DFT results

HfNbSn2Te8 (space group Cm) by LDA → volume 29.2 Å3/atom
ScGe2SbSe5 (space group P3m1) by LDA → enthalpy of formation -0.65 eV atom⁻¹
YScAlN3 (space group Imm2), +1.2% biaxial strain in the (001) plane by PET-MAD-S 1.6 (machine-learned potential) → strain energy per atom 4.359 meV per atom, ⟨σ_∥⟩ (tension positive) 4.942 GPa
HfTi2N3 (space group C2/c) by PET-OMat-S (machine-learned potential) → transverse elastic wave velocity in the polycrystal 4.027 km/s, θ_D from elastic constants 611.5 K
ordered GaP0.875Sb0.125 (space group Cm), +3% strain applied along the [010] axis by PBE → m_e* 0.15 mₑ
Fe2CoPd3Ni2 (space group Pmmm) by MACE-MPA-0 (machine-learned potential) → volume 13.1 Å3/atom
SrAu2 (space group P6/mmm), -1.5% biaxial strain in the (0001) plane, other dimensions held by PET-OMAD-S (machine-learned potential) (remark: without LO-TO splitting) → top zone-centre optical mode 145 cm⁻¹
ordered Sr0.5Ca0.5SnO3 (space group P4/mmm) by SevenNet-0 (machine-learned potential) → K_0 143 GPa
Rb2CdHfSe4 (space group P-6m2), -0.75% equibiaxial strain in (0001) by PET-OMAD-S (machine-learned potential) → strain energy per atom 0.607 meV per atom, ⟨σ_∥⟩ (tension positive) -0.380 GPa
cadmium tin phosphide chalcopyrite by HSEsol → calculated minimum direct band gap 1.106 eV; vs experiment: band gap 1.2 eV
Hg3S2Se (space group P3m1) by MACE-MPA-0 (machine-learned potential) → elastic stiffness coefficient c44 11.57 GPa, polycrystalline Poisson's ratio ν (Hill average) 0.360, polycrystalline longitudinal sound velocity 2.940 km/s, transverse elastic wave velocity in the polycrystal 1.375 km/s, θ_D from elastic constants 151.0 K
CoNiCu2 (space group Pmm2), +1% strain applied along the [100] axis by PBE (remark: doubtful) → mean ε_trans -0.308 %